First-principles data

formula & space group & system & functional & remark & volume [Å³/atom] \\
\hline
Sc4CuAuZnAl & #156 & (3+3) SL & HSE06 hybrid DFT & - & 18.9 \\
BaCoRhAs2 & #119 & - & PET-OMat-S (machine-learned potential) & - & 21.0 \\
MoNi3Pd4 & #115 & - & EAM (force field) & - & 13.9 \\
Cu2Ni2InSb & #44 & (1+1) SL & vdW-DF-cx & - & 14.6 \\
ordered Mg0.75Zn0.25Se0.5S0.5 & #35 & (1+1) SL & PET-MAD-S 1.6 (machine-learned potential) & - & 23.6 \\
Rb2CaMgSb2 & #115 & - & PET-OMat-S (machine-learned potential) & - & 38.1 \\
In2H2SeS & P1 & 1 + 1 superlattice & DFT-LDA & doubtful: it relaxed to a cell whose proportions differ from the given one's by over 8% & 21.3 \\
Nb2Ti2MoWCo2 & Pma2 & 2 + 2 superlattice & DFT (PBEsol) & - & 14.6 \\